Crystal & Space group & Method & Atomic volume [Å3/atom] \\
\hline
CsAs4O6F & Pm & rev-vdW-DF2 & 19.9 \\
Nb2V2O7F5 & P1 & r2SCAN+rVV10 & 13.4 \\
LiMn2F5 & I-42m & DFT-r2SCAN & 11.7 \\
NaHSe & Cc & DFT-r2SCAN & 24.9 \\